Simulation summary

At the HSE06 on r2SCAN geometries level, an O atom (bonded to 1 In and 2 Ga at 1.89 to 2.28 Å) in InGaZnO4 (amorphous) (defect-free, quenched sample 5) (remark: such values missed their lab check; a learned potential made the glass) shows a quadrupole coupling C_Q of ¹⁷O of 3.82 MHz.